Computed values

Compound	Space group	System	Method	Remark	Surface energy [J/m²]	experiment
CaV2O6(110)	C2/m	3.4 Å slab	GGA-PBE	doubtful: it includes the strain energy of another functional's geometry	0.37	-
PtNiSi2(100)	Pmn21	7.0 Å slab	GGA-PBE	doubtful: it includes the strain energy of another functional's geometry	1.76	-
hcp Ru(0001)	P63/mmc	6.4 Å slab	r²SCAN	doubtful: it includes the strain energy of another functional's geometry	2.70	-
Al2Cu(100)	C2/m	8.0 Å slab	EAM (force field)	-	1.38	-
Al2AsSb	P3m1	(11-20) surface, 8.4 Å film	PBE+D3	doubtful: it includes the strain energy of another functional's geometry	0.64	-
Y2Sc3N5(010)	Immm	9.3 Å slab	PET-MAD-S 1.6 (machine-learned potential)	-	1.20	-
WMo2(100)	Fmmm	4.7 Å slab	PET-OMAD-S (machine-learned potential)	-	3.83	-
SrPdPtAs2(110)	P4/nmm	8.9 Å slab	PET-OMat-S (machine-learned potential)	-	0.62	-
CdO(001)	Fm-3m	7.1 Å slab	PBE+D3(BJ)	doubtful: it includes the strain energy of another functional's geometry	0.82	CdO (Fm-3m): mean surface energy 0.5 J/m² (rough surface enthalpy from heat of dissolution of powder, heat of solution calorimetry)
TiSi2-type TiGe2(100)	-	5.1 Å slab	PET-MAD-S 1.6 (machine-learned potential)	-	1.10	-
Ta2O5(010)	Pmmn	19.5 Å slab	vdW-DF-C09	doubtful: it includes the strain energy of another functional's geometry	1.02	-
w-BN(10-10)	-	6.6 Å slab	revTPSS	doubtful: it includes the strain energy of another functional's geometry	-0.10	-
TiNiSi2(100)	Pmn21	7.6 Å slab	PET-OMat-S (machine-learned potential)	-	1.40	-
Hf2CSi	Imm2	(100) surface, 6.2 Å film	GGA-PBEsol	-	2.00	-
KNi2S2	I4/mmm	(101) surface, 3.7 Å film	PET-OMat-S (machine-learned potential)	-	0.19	-
FePt2Hg(110)	P4/mmm	4.1 Å slab	DFT-LDA	doubtful: it includes the strain energy of another functional's geometry	2.28	-
tetragonal WO3(100)	P4/ncc	13.4 Å slab	BLYP	doubtful: it includes the strain energy of another functional's geometry	0.71	-
fcc Pd(001)	-	11.6 Å slab	BLYP	doubtful: it includes the strain energy of another functional's geometry	0.95	Pd (fcc, Fm-3m): mean surface energy 2.1 J/m²
Ir3Pt(010)	Pmmn	5.8 Å slab	GGA-PBEsol	-	2.98	-
B20 RuGe	P213	(001) surface, 7.2 Å film	GGA-PBE	doubtful: it includes the strain energy of another functional's geometry	1.60	-
CoPdAs(010)	Pnma	7.4 Å slab	GGA-PBE	-	1.36	-
stishovite (SiO2)	P42/mnm	(001) surface, 12.1 Å film	r²SCAN	-	2.92	SiO2 (phase not stated): mean surface energy 0.307 J/m² (silica)
ordered NbAs0.5P0.5(010)	Imm2	5.1 Å slab	MACE-MPA-0 (machine-learned potential)	-	2.21	-
RuIr	P-6m2	(11-20) surface, 6.8 Å film	MACE-MPA-0 (machine-learned potential)	-	3.12	-